Simulation summary

Compound  System  Theory  d_max from S to its first coordination shell [Å]  Mean transverse normal strain [%]
alpha-SnS  +1% uniaxial strain along [001]  r²SCAN  2.638  -0.312